Computed values

Formula, Space group, Case, Method, Remark, Result
stishovite (SiO₂), -, "Au(Si), 1 in 16", LDA, -, M_tot per cell 0.999 μB; maximum local spin moment 0.451 μB
tetragonal Al4 Ca1 Ir1 Si2, P4/mmm, "Sr(Ca), 1 in 4", PBEsol, -, density of electronic states g(E) within roughly 0.4 eV on either side of the Fermi level 0.228 states/eV per atom
CsRbScAgF6, R3, -, r2SCANh, -, V/N 17.6 Å³ per atom
orthorhombic Ge1 Ti1 V1, Pnma, -, rMS-RPBEl, -, density of electronic states g(E) within roughly 0.4 eV on either side of the Fermi level 0.637 states/eV per atom
Ta2WN3, P31m, "Mo substituting for Ta, 1 in 12", PET-OMAD-S (machine-learned potential), -, substitution energy E_sub 1.99 eV
orthorhombic Ca1 Pb4 S5, Immm, "(100) face, 8.3 Å film", LAK, doubtful: it includes the strain energy of another functional's geometry, surface energy per unit area 0.42 J/m2
trigonal Ba2 F6 Ni1, P3̄m1, -, r2SCAN, -, V/N 14.3 Å³ per atom
tetragonal Ni3 Ru1 Y4, P4/mmm, "V(Y)× (next to 4 Ni and 4 Ru), 32-atom cell", N12, -, density of electronic states g(E) within roughly 0.4 eV on either side of the Fermi level 0.677 states/eV per atom
alpha-CdP₂, -, "Ga(P) (site 2 of 2), 1 in 16", SevenNet-0 (machine-learned potential), -, substitution energy E_sub 0.58 eV
orthorhombic C1 Nb1 V2, Cmcm, -, PET-OMAD-S (machine-learned potential), without LO-TO splitting, highest phonon wavenumber at q = 0 (without LO–TO splitting) 549 1/cm
trigonal C2 Hf2 N1 Zr1, P3m1, "(112̄0) face, 6.5 Å film", r2SCAN+SOC, doubtful: it includes the strain energy of another functional's geometry, surface energy per unit area 3.44 J/m2
cubic Ca1 Co1 H6 Na1, F4̄3m, -, PBEsol, -, ΔHf -0.46 eV atom⁻¹
Rh3Ga, Pm-3m, "(111) surface, 13.1 Å film", OFR2, -, work function φ 4.91 eV
cubic Ag1 Cu1 Hf1 In1, F4̄3m, -, PBEsol, -, C44 67.16 GPa; Poisson's ratio νH in the Hill approximation 0.368; longitudinal wave velocity of the polycrystalline aggregate 4.013 km/s; S-wave velocity of the polycrystalline material 1.831 km/s; ΘD (elastic) 237.8 K
cubic Be1 Se4 Zn3, P4̄3m, -, MS-PBEl, -, calculated largest energy gap near the Fermi level 2.304 eV; calculated ε(lowest unoccupied) − ε(highest occupied) 2.304 eV
monoclinic Br1 I2 La1, P2₁/m, "(001) face, 15.0 Å film", WC, -, E_vac − E_VBM 6.60 eV